According to revPBE, an atomically thin sheet of antimony(III) sulfide (space group R-3m) (1 layer) has an EA of 4.92 eV. According to r2SCAN meta-GGA, a (110) slab of chalcopyrite copper gallium selenide (13.8 Å film) has an EA of 4.05 eV. In the lab, CuGaSe2 (I-42d) shows an electron affinity of 4 eV.